Computed values

compound; symmetry; case; functional; remark; result
clean (10-10) facet of AlN; -; ordered monolayer of the phosphonic acid C2H7O3P (R-PO(OH)2 → RPO3H* + H*, R = ethyl, H* on a surface anion), 2.59 molecules per square nanometre, with 2 in the computational cell; optB88-vdW on rev-vdW-DF2 geometries; "not checked against measurements; protons moved, so the layer isn't quite the equation's product"; reaction energy per molecule relative to the uncoated surface and gas-phase molecules (negative = favorable) -6.81 eV
a-SiO2 (4.1 OH/nm²); -; "band of the rock of CH3 bonded to Si (the 2nd highest in wavenumber of 3 such; one mode per cell) at the reacting site after the step O-H* + SiMe3(NEt2) → O-SiMe2(NEt2)* + CH4, cell area 1.5 nm²"; r²SCAN+rVV10; "such values missed their lab check in r2SCAN+rVV10; one small patch, and a learned potential made the glass; the product may have lower forms"; ω_harm 745 1/cm
niobium trialuminide (NbAl3); I4/mmm, #139; germanium diffusion by exchange with a vacancy, Al sublattice, paired with V_Al, rich limits at the elemental references or the onset of spontaneous vacancy formation, other compounds not considered; PBEsol on r²SCAN geometries; "the same calculation in r2SCAN missed its lab check; diffusion in real samples may be far faster"; "activation energy of diffusion with equilibrium vacancies, Nb-rich 2.41 eV; activation energy of diffusion with equilibrium vacancies, Al-rich 2.98 eV"
o-ZrO2 (Pca21) with 6.25 cation % Al filled layer by layer into adjacent cation planes stacked along [001] and compensating vacancies at 1.56% of the O positions; -; fully relaxed (zero stress), Zr30Al2O63 supercell, single ferroelectric domain, Voigt axes 1 ∥ long lattice vector and 3 ∥ P counted from fluorite; r2SCAN; not checked against measurements; "stiffness matrix element C11 286 GPa; stiffness matrix element C22 376 GPa; stiffness matrix element C33 369 GPa; stiffness matrix element C23 123 GPa; stiffness matrix element C13 78 GPa; stiffness matrix element C12 113 GPa"
gaseous MoH2(EtCp)I; -; -; ωB97X-D3(BJ); -; dipole moment 3.93 D
Mo/1T-PtSe2 monolayer (single adatom); -; -; rev-vdW-DF2; "the same calculation in r2SCAN+rVV10 missed its lab check on barriers; the adatom is metastable, as it's lower once it enters or rearranges the surface; it may sink or react before it hops; assumes that the spin changes freely along the path"; adatom migration barrier for hopping in the most favorable direction 0.966 eV
amorphous In-Ga-Zn oxide (In:Ga:Zn = 5:1:6); -; O atom (bonded to 1 In and 3 Zn at 1.93 to 2.16 Å) (the lower in coupling of 2 such), defect-free, quenched sample 6; r²SCAN with semicore states; "such values missed their lab check; a learned potential made the glass"; oxygen-17 quadrupolar coupling C_Q 1.63 MHz
amorphous indium gallium zinc oxide with an atomic ratio of In:Ga:Zn = 1:2:1; -; "Zn atom (bonded to 4 O; 2.62 Å from the defect) at interstitial H (charge +1; as a hydroxyl; nearest metals Zn at 2.2 Å, Zn at 2.6 Å, Ga at 2.7 Å, Ga at 2.8 Å and In at 2.9 Å)"; r2SCAN; "not checked against measurements; a learned potential made the glass; without the cell's charged background, about 0.2 eV higher per unit of positive charge; with the core hole its sign may differ"; "initial-state Zn 1s binding energy relative to the average for zinc in the defect-free film -0.03 eV; initial-state Zn 1s core-level binding energy shift relative to the same atom in the defect-free structure 0.03 eV"
amorphous indium gallium zinc oxide with an atomic ratio of In:Ga:Zn = 10:1:1; -; "In atom (bonded to 6 O; to 5 O without the defect; 3.16 Å from the defect) at interstitial H (charge -1; as a hydroxyl; nearest metals Ga at 2.7 Å, Zn at 2.7 Å, In at 2.8 Å, In at 3.0 Å and In at 3.2 Å)"; r2SCAN; "such values missed their lab check, which had only other elements; a learned potential made the glass; it may ionize in a larger cell; metals trap two of the electrons, and in HSE06 such forms are almost never as stable as charge +1; includes a lasting rearrangement of the glass"; "QCC C_Q for In-115 222 MHz; EFG tensor asymmetry 0.59"
Cl substituting for Si at the coincidence interface of B20 CoSi(001) with Ru(0001); -; 1 solute per 0.96 nm², 5:15 surface unit cell match, twist angle 11.6°, Ru strain 2.5% and -1.4%; PBEsol; "not checked against measurements; an idealized interface, with no sites tried inside the Ru; the interface was relaxed in a higher electronic state"; segregation energy at the most stable site, relative to a substitutional site in bulk CoSi (negative = favorable segregation) -1.30 eV
monoclinic HfO2; P21/c; F on O's site next to Ti on Hf's site, on the O site with 3 Hf neighbours at a mean 2.08 Å, net spin 1 μB at charge 0 and 2 μB at charge -1; HSE06; "the host also self-traps holes; such values missed their lab check"; emission bandwidth at 0 K for hole capture by a center of charge -1 0.57 eV
amorphous In-Zn oxide (In:Zn = 5:1); -; "O atom (bonded to 3 In and 1 Zn; 3.11 Å from the defect) at an O vacancy holding one H (charge -1; as H on metal; the missing O was bonded to 3 In; nearest metals In at 1.7 Å, In at 1.9 Å, In at 2.3 Å, Zn at 3.0 Å and In at 3.8 Å)"; LAK on r²SCAN geometries; "such values missed their lab check; a learned potential made the glass; it may ionize in a larger cell; metals trap two of the electrons, and in HSE06 such forms are almost never as stable as charge +1"; oxygen-17 quadrupolar coupling C_Q 0.86 MHz
one substitutional platinum atom on the molybdenum sublattice 1.7 Å below the hexagonal MoSi2(10-11) surface terminated by silicon; -; -; rev-vdW-DF2; this method missed its lab check on pure metals; "formation energy of substitutional Pt on the Mo site (referenced to the elemental solids) 0.34 eV; energy change on moving the impurity to this site from an equivalent site 4.6 Å below the surface -0.87 eV"
carbon (C); Fd-3m, #227; substitutional B on the C site at a perfect 60° dislocation, Burgers vector 1/2⟨110⟩, line along ⟨110⟩, glide plane (111), core structure: glide set, with a 5/7 ring and its core atoms paired along the line, one defect per 10.1 Å of line; HSE06 on r²SCAN geometries; not checked against measurements; "equilibrium charge state q at the dislocation core for EF = E_VBM + Eg/2 -1 e; stable q (bulk site, EF − EV = Eg/2) -1 e"
4H-silicon carbide; P6_3mc, #186; (H_i + Ga_Si) complex, at the k site of Si, total magnetic moment 1 μ_B for q = -1 and 0 μ_B for q = -2; HISS + one-dimensional multiphonon theory with HSE06 coupling; "one charge is never the lowest (negative U); the pair isn't bound at some charges; such values missed their lab check badly, and real capture can be far faster"; direct multiphonon electron capture cross-section at 300 K, charge state -1 2.7e-18 cm²
amorphous indium gallium zinc oxide with an atomic ratio of In:Ga:Zn = 3:1:2; -; "O atom (of a hydroxyl; neighbours Ga at 1.86 Å (which has 5 O), In at 2.11 Å (6 O); H at 1.015 Å; 1.01 Å from the defect) at interstitial H (charge +1; as a hydroxyl; nearest metals Ga at 2.3 Å, In at 2.7 Å, In at 2.7 Å, In at 2.9 Å and In at 2.9 Å)"; LAK on r²SCAN geometries; "such values missed their lab check; a learned potential made the glass; includes a lasting rearrangement of the glass"; "oxygen-17 quadrupolar coupling C_Q 5.64 MHz; EFG tensor asymmetry 0.59"